First-principles data

ZrTe4 (space group P4/mcc), temperature: 300, grain: 50 / Boltzmann equation in PET-MAD, on a structure that the potential relaxed and DFT didn't / phonon ⟨Γ/ω⟩ at 300 K (MLIP, BTE) 1.55 % / relative coherence contribution to the lattice thermal conductivity at 300 K (BTE, machine-learned potential) 1.48 % / Γ_4ph/Γ_total of heat-carrying modes (300 K, BTE, ML potential) 4.7 % / Λ at κ_cum/κL = 0.5 (MLP-based phonon BTE, 300 K) 65.7 nm
CrTiTaO6 (space group P-42_1m) / r2SCAN+U with the gap of HSE06, with independent particles / k_film(365 nm) 0.04 / index of refraction of the film at 365 nm 2.60
orthorhombic VIr / PBEsol / ρ_calc 15.11 g cm⁻³ / energy relative to competing phases -17 meV/atom / electronic DOS g(EF) 0.64 per eV per atom
Sc6Ga2N (space group Fm-3m) / r2SCAN (remark: the magnetic order is undecided) / magnetic moment 0.12 μB/atom
cubic perovskite BaRuO3 (space group Pm-3m) / r2SCAN / shear elastic modulus 100 GPa / Young modulus 252 GPa
MgNi4O6 (space group Cmcm) / r2SCAN / magnetic moment 0.00 μB/atom
(0001)-oriented TaBSe surface (space group R-3m) / r2SCAN+rVV10 / work function φ 4.94 eV
Fe5Ni7 (space group P4/mmm) / r2SCAN / bulk modulus 201 GPa
(121)-oriented PdSe surface (space group P4_2/m) / r2SCAN / surface energy 0.73 J/m2
Ba3In2O5F2 (space group I4/mmm) / HSE06 / enthalpy of formation -2.58 eV per atom
orthorhombic perovskite ScCrO3 / r2SCAN+U / computed band gap 2.90 eV
La6CoPb2 (space group Fm-3m) / r2SCAN / magnetic moment 0.00 μB/atom
VSiO3 (space group C2/c) / Meep, on r2SCAN with the gap of HSE06 / 365 nm extinction ratio as a wire-grid polarizer 0.0 dB / WGP transmittance at 365 nm 96 %
ordered CuGaSe0.5S1.5 (space group C2) / r2SCAN / enthalpy of formation -0.67 eV per atom
ordered MgTe0.8S0.2 (space group I-4m2) / r2SCAN+rVV10 / enthalpy of formation -1.13 eV per atom
Sb2TeSe2 (space group R-3m) / HSE06 / computed direct band gap 0.76 eV
SrV2O6 (space group Pnma) / r2SCAN+DMFT at 600 K with no U on the anions / DMFT absorption onset (α = 5 μm⁻¹) in the insulating state 3.3 eV / DMFT-calculated solar absorptivity of the insulator at a film thickness of 200 nm 3 % / DMFT absorption coefficient at 633 nm 0.0 per μm / R(633 nm) from DMFT 16 % / paramagnetic band gap in the DMFT optical calculation 3.3 eV
W2FeB2 (space group Immm) / r2SCAN / ρ_calc 14.30 g cm⁻³ / energy relative to competing phases 16 meV/atom / cohesive energy 6.96 eV per atom / electronic DOS g(EF) 0.41 per eV per atom
YMoO3 (space group Pnma) / Boltzmann equation in r2SCAN+U / κC/(κP + κC) at T = 300 K (r2SCAN+U phonon BTE) 29.00 % / mean relative phonon linewidth at 300 K (BTE, r2SCAN+U) 6.50 %
Y4N3 (space group R-3m), (01-15) surface / r2SCAN / surface energy 1.25 J/m2
GaAl3O6 (space group R-3) / HSE06 / frequency of the highest optical mode at Γ calculated with the HSE06 hybrid functional, neglecting LO–TO splitting 825 cm⁻¹ / maximum IR mode intensity calculated with HSE06 3212 km/mol per formula unit / volume-normalised total infrared band strength at the HSE06 level 92.16 km/mol per Å³ / fraction of the total IR intensity in the strongest line (HSE06) 40 % / position of the strongest IR peak (HSE06) 552 cm⁻¹
AlVO3 (space group R-3) / Boltzmann equation in the hybrid HSE06 (remark: without scattering by spins) / κL,max/κL,min (HSE06, 300 K) 1.08 / smallest eigenvalue of the HSE06 κl tensor at 300 K 21.02 W/(m·K) / average lattice thermal conductivity at 300 K from the Boltzmann transport equation (HSE06) 21.60 W/(m·K)
Ca4Al2Si2O11 (space group C2/c) / HSE06 / computed direct band gap 6.18 eV
CuGeAsS (space group P3m1) / r2SCAN+rVV10 / cell volume per atom 19.8 Å^3/atom